When a nanosheet of In5GaSe6 (+1.5% equibiaxial in-plane strain) is calculated with GLLB-SC, the hole effective mass m_h* harmonically averaged over directions is 5.975 m0.
When Li2MgSi2O6 (R-3) (at 3 GPa) is calculated with PBE, the calculated E_g is 3.78 eV.
When ZrTaNb2N4 (P3m1) (ε_biax = +1.2% in the (0001) plane) is calculated with r2SCAN, the V/N is 11.2 A^3/atom.
When 1T-RhTe2 (P-3m1) is calculated with LDA, the ΔH_f is -0.36 eV/atom.
When CdZn3O4 (Amm2) is calculated with SevenNet-l3i5 (machine-learned potential), the lowest zone-center optical phonon frequency (negative if imaginary) is 39.15 1/cm.
When LiSbSe2 (I4_1/amd) (ε_biax = -1.5% in the (100) plane) is calculated with PBEsol, the V/N is 21.8 A^3/atom.
When SrC2N2S2 (C2/c) (ε = -2.4% along [010], all other strain components zero) is calculated with PET-OMat-S (machine-learned potential), the strain energy per atom is 1.926 meV per atom and the σ (uniaxial, tension positive) is -1.218 GPa.
When NaCl-type CuCl is calculated with MACE-MPA-0 (machine-learned potential), the energy relative to wurtzite is 178.1 meV per atom.
When In4Br7 (R-3m) is calculated with PBEsol, the ΔH_f is -0.85 eV/atom.
When PdPtGeSi (Pmn2_1) is calculated with PBE, the density of electronic states g(E) within roughly 0.2 eV on either side of the Fermi level is 0.246 states/eV per atom.
When PbHgTe2 (P-4m2) is calculated with PBEsol, the V/N is 40.4 A^3/atom.
When HfV2O6 (C2) is calculated with PBE, the ΔH_f is -2.65 eV/atom.